DFT results

Calculations on a complex of the H interstitial and Si on the Zr site in monoclinic ZrO₂ in No. 14 with PBE0 yield a complex binding energy for Si_Zr⁰ + Hᵢ⁺¹ ⇌ (Si_Zr–Hᵢ)⁺¹ (isolated defects minus complex) of 0.76 eV and a complex binding energy for Si_Zr⁰ + Hᵢ⁻¹ ⇌ (Si_Zr–Hᵢ)⁻¹ (isolated defects minus complex) of 1.75 eV.

Calculations on a complex of the Li interstitial and S on the O site in monoclinic HfO₂ with DFT (r2SCAN) (remark: a level of S_O–Li_i may be missing) yield a complex binding energy for S_O⁺² + Liᵢ⁺¹ ⇌ (S_O–Liᵢ)⁺³ (isolated defects minus complex) of -0.24 eV and a complex binding energy for S_O⁰ + Liᵢ⁺¹ ⇌ (S_O–Liᵢ)⁺¹ (isolated defects minus complex) of 0.08 eV.

Calculations on C on O's site next to Ge on Ga's site in beta-Ga2O3 in C2/m with hybrid DFT (HSE06) yield a complex binding energy for C_O⁰ + Ge_Ga⁺¹ ⇌ (C_O–Ge_Ga)⁺¹ (isolated defects minus complex) of 0.52 eV, a complex binding energy for C_O⁻¹ + Ge_Ga⁺¹ ⇌ (C_O–Ge_Ga)⁰ (isolated defects minus complex) of 1.15 eV and a complex binding energy for C_O⁻² + Ge_Ga⁺¹ ⇌ (C_O–Ge_Ga)⁻¹ (isolated defects minus complex) of 1.70 eV.

With DFT (r2SCAN), we obtain for a complex of Zr on the Si site and C on the Si site in quartz (SiO₂) in No. 154 a complex binding energy for C_Si⁺¹ + Zr_Si⁰ ⇌ (C_Si–Zr_Si)⁺¹ (isolated defects minus complex) of 1.05 eV, a complex binding energy for C_Si⁰ + Zr_Si⁰ ⇌ (C_Si–Zr_Si)⁰ (isolated defects minus complex) of 0.73 eV and a complex binding energy for C_Si⁰ + Zr_Si⁻¹ ⇌ (C_Si–Zr_Si)⁻¹ (isolated defects minus complex) of 1.84 eV.

Calculations on Ta on Hf's site next to a vacancy of Hf in HfZrO4 in Pc (an ordered alloy) with PBE0 (remark: Ta_Hf–v_Hf(-4) may not be converged; v_Hf can rearrange into a lower defect) yield a complex binding energy for Ta_Hf⁰ + V_Hf⁻⁴ ⇌ (Ta_Hf–V_Hf)⁻⁴ (isolated defects minus complex) of 0.19 eV.

With DFT (r2SCAN), we obtain for a complex of Zn on the Al site and Hf on the Al site in AlN a complex binding energy for Hf_Al⁺¹ + Zn_Al⁰ ⇌ (Hf_Al–Zn_Al)⁺¹ (isolated defects minus complex) of 0.17 eV, a complex binding energy for Hf_Al⁺¹ + Zn_Al⁻¹ ⇌ (Hf_Al–Zn_Al)⁰ (isolated defects minus complex) of 0.66 eV and a complex binding energy for Hf_Al⁰ + Zn_Al⁻¹ ⇌ (Hf_Al–Zn_Al)⁻¹ (isolated defects minus complex) of 0.20 eV.

Calculations on a complex of interstitial O and Hf on the In site in bixbyite In₂O₃ in No. 206 with hybrid DFT (HSE06) yield a complex binding energy for Hf_In⁺¹ + Oᵢ⁺¹ ⇌ (Hf_In–Oᵢ)⁺² (isolated defects minus complex) of -0.09 eV, a complex binding energy for Hf_In⁺¹ + Oᵢ⁰ ⇌ (Hf_In–Oᵢ)⁺¹ (isolated defects minus complex) of 0.64 eV and a complex binding energy for Hf_In⁺¹ + Oᵢ⁻² ⇌ (Hf_In–Oᵢ)⁻¹ (isolated defects minus complex) of 1.43 eV.

Calculations on a complex of interstitial O and Ga on the Al site in alpha-Al₂O₃ in No. 167 with hybrid DFT (HSE06) (remark: the host may rearrange around Ga_Al–O_i(+2)) yield a complex binding energy for Ga_Al⁺¹ + Oᵢ⁺¹ ⇌ (Ga_Al–Oᵢ)⁺² (isolated defects minus complex) of 0.15 eV.

Calculations on a complex of the F interstitial and Mg on the Si site in 4H-SiC in No. 186 with hybrid DFT (HSE06) yield a complex binding energy for Mg_Si⁰ + Fᵢ⁺¹ ⇌ (Mg_Si–Fᵢ)⁺¹ (isolated defects minus complex) of 2.00 eV, a complex binding energy for Mg_Si⁻¹ + Fᵢ⁺¹ ⇌ (Mg_Si–Fᵢ)⁰ (isolated defects minus complex) of 2.23 eV, a complex binding energy for Mg_Si⁻² + Fᵢ⁺¹ ⇌ (Mg_Si–Fᵢ)⁻¹ (isolated defects minus complex) of 2.29 eV and a complex binding energy for Mg_Si⁻² + Fᵢ⁻¹ ⇌ (Mg_Si–Fᵢ)⁻³ (isolated defects minus complex) of -0.45 eV.